Crystal & Symmetry & System & Functional & Remark & top zone-centre optical mode [cm-1] \\
\hline
BaRh$_2$GaAs & I4mm, no. 107 & - & r²SCAN & without LO-TO splitting & 260 \\
MgCdSSe & Pmm2, no. 25 & under 1.5 GPa pressure & r²SCAN & without LO-TO splitting & 351 \\
Mg3Al2O6 & R3m & - & r²SCAN & without LO-TO splitting & 764 \\
ordered Sn$_{0.6}$Si$_{0.4}$ & Imm2, no. 44 & uniaxial [010] strain of +0.5% & r²SCAN & without LO-TO splitting & 384 \\
ordered HgSe$_{0.4}$Te$_{0.6}$ & I$\bar{4}$m2, no. 119 & - & r²SCAN & without LO-TO splitting & 152 \\
ordered AgGa$_{1.5}$Al$_{1.5}$ & R32, no. 155 & - & HSE & without LO-TO splitting & 333 \\
Y$_2$Pt$_3$AuAl$_2$ & P3m1, no. 156 & - & PET-OMat-S (machine-learned potential) & without LO-TO splitting & 283 \\
ordered In$_{0.6}$Al$_{0.4}$As & R3m, no. 160 & under 3 GPa pressure & r²SCAN & without LO-TO splitting & 384 \\
Mg$_6$Cu$_2$Pd & P$\bar{3}$m1, no. 164 & - & MACE-MPA-0 (machine-learned potential) & without LO-TO splitting & 286 \\
Sr$_4$Ir$_4$TlCdSi$_2$ & I4mm, no. 107 & - & r²SCAN & without LO-TO splitting & 383 \\
InAl$_2$N$_3$ & P3m1, no. 156 & - & GGA-PBEsol & without LO-TO splitting & 817 \\
CsKAgSb & P21/m & - & HSE & without LO-TO splitting & 186 \\
LaPd$_4$Ag$_2$ & I4/mmm, no. 139 & - & GGA-PBEsol & without LO-TO splitting & 238 \\
Hf$_3$Sn$_2$S$_5$Se$_5$ & P3m1, no. 156 & - & r2SCAN+D3(BJ) & without LO-TO splitting & 339 \\
ZrSe & P$\bar{6}$m2, no. 187 & same cell size and shape as ZrTe & GGA-PBEsol & without LO-TO splitting & 175 \\
ordered InSb$_{0.75}$P$_{0.25}$ & Cm, no. 8 & - & BEEF-vdW & without LO-TO splitting & 260 \\